Computed values

We ran PBEsol+D3 on SnCuO₂ [No. 99] and found that its DOS within ~0.2 eV of EF is 0.443 states/eV per atom and its Fermi-surface average of vF is 3.235 10⁵ m/s. When the (010) surface plane of Ga-I (t_film = 3.8 Å) is calculated with DFT-LDA (remark: doubtful), the DOS within ~0.2 eV of EF is 0.376 states/eV per atom. When the (101̄0) surface plane of sederholmite (NiSe) (t_film = 12.7 Å) is calculated with r2SCAN meta-GGA, the DOS within ~0.2 eV of EF is 0.610 states/eV per atom. We ran PBE+rVV10L on a (11-20) film of YB2 (about 12 Å thick, with Lu for the outermost Y) and found that its DOS within ~0.2 eV of EF is 0.362 states/eV per atom.